DFT results

- K$_{4}$ZnP$_{2}$ (C222$_{1}$, orthorhombic), +4.5% biaxial strain in the (001) plane: HSE06@PBE theoretical E$_{g}$ (direct) 1.587 eV